RPBE//rev-vdW-DF2 gives the reaction Ta(N(CH3)2)2(NH2)* → Ta(N(CH3)2)2(NH)* + H* on N-terminated ε-TaN(10-11) (remark: this method puts whole depositions too far uphill) a reaction energy (each species adsorbed separately) of -1.46 eV. optB88-vdW//rev-vdW-DF2 predicts that Mo(CO)(NO)* dissociation into Mo(CO)* and NO* on Mo(111) (remark: this method puts whole depositions too far uphill) has a reaction energy (each species adsorbed separately) of 0.27 eV. r²SCAN+rVV10//rev-vdW-DF2 gives cyclo[C(CHCH2)CHCHCHCH]* + * → cyclo[C(CHCH)CHCHCHCH]* + H* over Ir(111) (remark: not checked against measurements) a reaction energy (each species adsorbed separately) of -0.05 eV. optB88-vdW//rev-vdW-DF2 gives the ring-opening step cyclo[C(C)CHCHC(CC)CHCH]* -> CHCHC(CC)CHCHCC* on the Ru(0001) surface (remark: not checked against measurements) a reaction energy (each species adsorbed separately) of 0.67 eV. optB88-vdW//rev-vdW-DF2 predicts that the reaction C2H2* → 2 CH* on Si-terminated tetragonal MoSi2(112) precovered with 7.3 Si per nm² (1.24 nm² cell) (remark: not checked against measurements; the surface itself rearranges; the layer rearranges into a lower form than its reference; the search may have missed a lower arrangement of the layer) has a reaction energy (each species adsorbed separately) of 0.26 eV. RPBE//r²SCAN+rVV10 predicts that the etch step (*Si)2SiBr2 + Br(g) → (*Si)SiBr3 + *Si• (Br• breaking the Si-Si back bond; once the site has reacted with 1 Br2) on Si(100)-(2×1), with one Br on each dimer atom (1.18 nm² cell) (remark: not checked against measurements; includes the strain of a crowded layer; one ligand starts as a bridge to another atom; other bonds change too; without the halogen atom's spin-orbit coupling) has a reaction energy (from the separated reactants to the product) of 0.05 eV. ωB97M-V//r²SCAN+rVV10 gives the reaction [C4H4N]* + HfCl4 → Cl* + [C4H4N]HfCl3 at a full inhibitor layer of pyrrole (bound by pyrrole + OH* → C4H4N* + H2O; 3.3 per nm²), less one molecule per cell, on amorphous HfO2 with 6.7 OH per nm² (1.19 nm² cell) (remark: not checked against measurements; in the adsorbed product the ligand only bridges to the surface; one patch of a glass that a learned potential made) a reaction energy (from the separated reactants to the adsorbed products) of -1.27 eV. optB88-vdW//rev-vdW-DF2 gives the reaction of adsorbed Si3H8 with adsorbed Br to form adsorbed SiH3SiH2SiH2 and adsorbed HBr on the Si-terminated (110) facet of Mo3Si (remark: not checked against measurements; an adsorbate has partly split) a reaction energy (each species adsorbed separately) of 0.99 eV.